Computed values

HSE06 hybrid DFT run on ScAuCaTe3 (P21/m, monoclinic) finished: calculated energy gap = 0.53 eV